First-principles data

monoclinic ZrO2, substitutional calcium on the zirconium site, charge -1, spin 1/2, about C1 symmetry, nucleus: Zr with 7 O at 2.04 to 2.24 Å, 2.12 Å from the atom with the most spin by DD-PBE0 on HSE06 geometries (remark: this charge is never the stable one; the isotropic part is numerically unsure by about 3 MHz; the isotropic part lacks core polarization) → isotropic ⁹¹Zr HFCC 11.4 MHz